Simulation summary

According to LAK ΔSCF on r2SCAN geometries, an O atom (neighbours Ga at 1.79 Å (which has 4 O), In at 2.01 Å (5 O), Zn at 2.03 Å (5 O); 2.15 Å from the defect) at an O vacancy holding one H (charge +1; as H on metal; the missing O was bonded to 2 In and 2 Ga; nearest metals In at 2.1 Å, Ga at 2.2 Å, Ga at 2.4 Å, In at 2.5 Å and Zn at 2.9 Å) in amorphous In-Ga-Zn-O (In:Ga:Zn = 2:3:1) (remark: not checked against measurements; a learned potential made the glass; without the cell's charged background, about 0.2 eV higher per unit of positive charge) has a core-level O 1s binding-energy shift (relative to its element's mean in the defect-free film) of -0.44 eV. According to r2SCAN ΔSCF on r2SCAN+rVV10 geometries, a surface Hf atom (bonded to 6 O, and to F of the adsorbate; 1.6 Å below the adsorbate-free surface's top heavy atom; one of 2 alike) beside intact adsorbed TaF5 on hydroxylated (-111) face of monoclinic-phase HfO2 bearing 2.3 terminal and 2.3 bridging OH groups per square nanometer (at a coverage of 0.76/nm²) (remark: its lab check passed, but had no case like this; partly dissociated, with a bond stretched by over 18%; a bond of the surface opens; less sure for a transition metal in a compound) has a core-level Hf 4f7/2 binding-energy shift (relative to the substrate's own line) of 0.40 eV, an initial-state part of the Hf 4f7/2 shift (relative to the substrate's own line) of 0.20 eV and a final-state (screening) part of the Hf 4f7/2 shift (relative to the substrate's own line) of 0.20 eV. At the r2SCAN meta-GGA level, an In atom (bonded to 5 O; to 6 O without the defect; 2.63 Å from the defect) at an O vacancy (charge +2; the missing O was bonded to 1 In, 1 Ga and 2 Zn; nearest metals Ga at 2.5 Å, In at 2.6 Å, Zn at 2.6 Å, Zn at 3.4 Å and Ga at 3.5 Å) in amorphous In-Ga-Zn-O (In:Ga:Zn = 1:2:1) (remark: such values missed their lab check, which had only other elements; a learned potential made the glass) shows a quadrupole coupling C_Q of ¹¹⁵In of 173 MHz and a field-gradient asymmetry η of 0.74. At the PBEsol on HSE06 geometries level, the chlorine–titanium complex (Cl_{C}–Ti_{Si}) in 4H-SiC (4H polytype, charge +2, spin 1/2, on the quasi-cubic site of C and the quasi-cubic site of Si, about Cs symmetry, nucleus: Si with 4 C at 1.82 to 1.91 Å, 3.23 Å from the atom with the most spin, mean of 2 alike) (remark: the isotropic part lacks core polarization) shows an isotropic ²⁹Si hyperfine coupling a of -12.0 MHz and an axial ²⁹Si hyperfine coupling b (A∥ = a + 2b) of -0.72 MHz. According to GGA-PBEsol, the band of the rock of CH3 bonded to Si (mixed with the antisymmetric Si-C stretch of CH3 bonded to Si; the 2nd highest in wavenumber of 3 such; 2 modes per cell) at the reacting site before the step O-SiMe3* + AlMe3 → O-AlMe2* + SiMe4 (earlier: SiMe3(NMe2) binds at O-H and loses NMe2 as HNMe2) on OH-terminated α-cristobalite SiO2(101) with 4.9 single Si-OH groups per nm² (1.6 nm² per periodic cell) (remark: not checked against measurements; rough, from few k-points) has an infrared intensity (per cell, summed over both in-plane directions) of 86 km/mol. At the r2SCAN+rVV10 level, the etch step (*N)2(*NH)SiF + HF(g) + H2O(g) → (*N)2SiF2···*NH2 + H2O(g) (HF adding across the Si-N back bond (to *NH), with H2O as the proton's relay) on amorphous Si3N4 with 4.3 F and 4.3 NH per nm² (at the Si that starts bonded to F at 1.59, N at 1.69, N at 1.80 and N at 1.84 Å, 1.16 nm² cell) (remark: its edge-sharing tetrahedra may be unusually reactive; one patch of a glass that a learned potential made; one site of one small amorphous model; other bonds change too; the surface is metastable, as it has a lower form) shows a zero-point correction to the reaction energy (from the separated reactants to the separated products) of 0.15 eV. At the PBEsol on r2SCAN geometries level, Nb-for-Ta substitution in amorphous Ir45Ta55 (arithmetic mean over sites) (remark: not checked against measurements; a learned potential made the glass; only 2 sites gave a value) shows a substitution energy (against bulk Nb and bulk Ta) of 0.11 eV. At the HISS level, nitrogen on the oxygen site (N_{O}) in hexagonal La2O3 (μ_tot(q = +1) = 0 μB, μ_tot(q = 0) = 1 μB, q = +1 in a metastable atomic configuration) (remark: one charge is never the lowest (negative U); a lower electronic state was found; the carrier changes its orbital on the way; the host also self-traps holes; such barriers missed their lab check, and real ones can be far lower) shows a Marcus capture barrier (hole capture at charge 0) of 0.03 eV. At the r2SCAN-D4/SMD//B3LYP-D4 level, the aqueous reaction H2O2 + Al(OH)2(AsH2)(H2O) → H2O + Al(OH)2(OAsH2)(H2O) (undissociated molecules at 1 mol/L in pure water, no explicit solvent) (remark: checked against only a few measurements) shows a Gibbs energy of reaction at 25 °C of -382.8 kJ/mol. At the HSE06 on r2SCAN geometries level, an In atom (with a share of the trapped electrons; neighbours O at 2.06, 2.14, 2.21 and 2.24 Å; nearest metal Zn at 2.73 Å; 5.04 Å from the defect) at interstitial H (charge -1; as a hydroxyl; nearest metals Zn at 2.3 Å, Zn at 2.4 Å, Zn at 2.7 Å, In at 2.7 Å and In at 3.0 Å) in a-In-Zn-O (cation ratio In:Zn = 2:1) (remark: such values missed their lab check, which had only other elements; a learned potential made the glass; it may ionize in a larger cell; metals trap two of the electrons, and in HSE06 such forms are almost never as stable as charge +1) shows a quadrupole coupling C_Q of ¹¹⁵In of 133 MHz and a field-gradient asymmetry η of 0.70. According to r2SCAN+rVV10//rev-vdW-DF2, SiH4 adsorbed on Si-terminated NiSi2(111) precovered with 1.7 PF3 per nm² (1.15 nm² cell) (remark: the same calculation in rev-vdW-DF2 missed its lab check on clean surfaces) has an adsorption energy (negative if bound) of -0.23 eV and a change in adsorption energy from the clean surface (positive if weaker) of -0.02 eV. At the TASK level, defect complex of C_O and H near the interface of amorphous Al2O3 on amorphous InGaZn4O7 (at a depth of 1.9 Å in amorphous InGaZn4O7 from interface 1) (remark: one site in one model; shallow levels aren't counted; the passivant doesn't stay bonded at the defect; includes a wider rearrangement of the stack) shows a stable charge with the Fermi level at the VBM of amorphous InGaZn4O7 of 7 e and a stable charge with the Fermi level at the CBM of amorphous InGaZn4O7 of -1 e.